Simulation summary

1. Pt9PdTa2 in P4/mmm: DFT-r2SCAN bare plasma frequency ωpl 3.56 eV, root-mean-square Fermi velocity 3.66 ×10⁵ m/s, ρ·λ 16.6 ×10⁻¹⁶ Ω m², smallest intraband plasma frequency 2.30 eV, ħω_p (max) 4.05 eV, ρ0λ along the best axis 13.7 ×10⁻¹⁶ Ω m²
2. Cs2NpO2(SO4)2 in P21/c: r2SCAN+U net magnetization 0.07 μB per atom
3. Zn3CuCa in Cmcm: DFT-r2SCAN optical reflectivity R at 450 nm 79 %, optical reflectivity R at 550 nm 84 %, optical reflectivity R at 633 nm 82 %, optical reflectivity R at 650 nm 82 %
4. Zn6Sc2Ca in P6/mmm: DFT-r2SCAN bare Drude plasma energy 4.52 eV, lowest of the three principal unscreened plasma energies 3.17 eV, energy of the lowest plasmon mode 13.29 eV, localised surface plasmon Q factor (−ε1/ε2) for 633 nm light 0.67, solar absorptivity of the opaque material 36 %, visible transmittance T_vis at a film thickness of 10 nm 41 %